Calculated properties

Task: estimate the r²SCAN+rVV10 result for the reaction Si-O + HF → Si-F + H-O of one molecule with one Si-O bond in CH2-bridged OSG (SiCOH) with CH2 at 25% of the bridging sites (modeled as Si32C16O48H32) (in the product state for one 1.63 Å bond selected for its low-energy transition state, attacked Si coordinated to 3 O and 1 C, leaving O to 2 Si at 138° to that bond) (remark: the glass is a bond-switching model).
Answer: distance of the departing oxygen atom from the attacked silicon atom 3.72 angstrom, distance between the attacked Si and the F of the molecule 1.60 angstrom, distance d(F–H) between the molecule's F and the H being transferred 1.67 angstrom and distance between the leaving O and the transferred H 0.97 angstrom

Task: estimate the DD-PBE0 on r²SCAN+rVV10 geometries result for a (001)-oriented SrTiO3/BaZrO3 perovskite superlattice (1/1 cation-layer stacking, stress-free Pc structure) (remark: not checked against measurements).
Answer: theoretical energy gap 4.47 eV

Task: estimate the PBE0-D3(BJ)//ωB97X-D3(BJ) result for the gas-phase dissociative electron attachment e⁻ + Nb(NtBu)Br2 → NbBr2 + NtBu⁻ (remark: not checked against measurements).
Answer: thermochemical threshold at 0 K 5.05 eV

Q: What does r²SCAN+rVV10 on rescaled rev-vdW-DF2 geometries give for a single Ge-for-Pd substitution in the uppermost atomic plane of Pd(111) (remark: the same calculation in rev-vdW-DF2 missed its lab check on pure metals)?
A: The energy to replace one palladium atom with germanium using the elemental solids as reservoirs is -2.15 eV and the ΔE_seg (this site minus the equivalent site at 4.5 Å depth) is -0.38 eV.

Task: estimate the r²SCAN+rVV10//rev-vdW-DF2 result for RuF3 adsorbed on Al-terminated RuAl(100) precovered with 11.2 F per nm² (cell cross-section 1.07 nm^2) (remark: the same calculation in rev-vdW-DF2 missed its lab check on clean surfaces; the surface itself rearranges; the layer rearranges into a higher form than its reference, and a lower one may exist).
Answer: ΔE_ads (negative for stable adsorption) -3.83 eV

Q: What does RPBE//r²SCAN+rVV10 give for the ligand transfer F* + Hhfac → hfac* + HF, which hands hfac to a top Y atom (originally bonded to 8 F) on YF3(010) (1.66 nm² cell) (remark: r2SCAN+rVV10 missed its lab check on barriers; the product has a lower form)?
A: The Ea,overall (largest rise from any state to a later one, incl. desorption) is 1.13 eV.

Q: What does r²SCAN+rVV10 give for the reaction InMe3 → InMe2* + Me* (dissociative adsorption) on unpassivated Mo(110) surface (periodic surface cell, 1.12 nm²) (remark: other bonds change too)?
A: The ZPE(product) − ZPE(separated reactants) is -0.06 eV.

Task: estimate the r²SCAN + one-dimensional multiphonon theory with HSE06 coupling result for the hafnium–vacancy complex (Hf_Si–Vac_O) in low quartz (O2Si) (total magnetic moment 0 μB for q = +2 and 1 μB for q = +1, metastable configuration at q = +2) (remark: a lower electronic state was found; one charge is never the lowest (negative U); one vibration describes it poorly; other routes probably dominate; such values missed their lab check badly, and real capture can be far faster).
Answer: direct non-radiative multiphonon capture cross-section for electrons at 300 K, defect initially in charge state +2 4e-23 cm²